First-principles data

MoS2Se6W3 (space group P3m1, trigonal) by rev-vdW-DF2 → hole mass (harmonic mean over directions) 0.976 m_e
CN2Nb3 (space group C2/m, monoclinic) by GGA-PBE → elastic Debye temperature 656.1 K
Ge11Si (space group Cm, monoclinic) by GGA-PBEsol (remark: without LO-TO splitting) → highest zone-center phonon frequency 386 cm-1
BaClGe2Hf (space group Cc, monoclinic), uniaxially strained by -2.4% along [100] by r²SCAN → lattice constant a 16.01 Å, lattice constant b 5.421 Å, lattice constant c 6.177 Å, density 6.301 g/cm³, mean distance to the nearest neighbour 2.700 Å, shortest distance from Cl to its first shell of neighbours 2.608 Å
Hf2S2SeTe, 2D sheet, in-plane strain: +1.5%, biaxial by HSE06@PBE → calculated band gap 1.62 eV
1T-hafnium disulfide by vdW-DF-cx → elastic constant C33 40.96 GPa, elastic constant C44 12.50 GPa, Poisson's ratio (Hill average) 0.203
AsBC2 (space group Pmm2, orthorhombic), -1% biaxial strain parallel to (100) by LDA → density of states within about 0.2 eV of the Fermi level 0.013 states/eV per atom, energy relative to the unstrained cell 3.942 meV/atom, mean in-plane stress, positive in tension -6.899 GPa
As4MgSi2Zn (space group I-4, tetragonal) by HSE06@PBE → calculated smallest direct gap 1.801 eV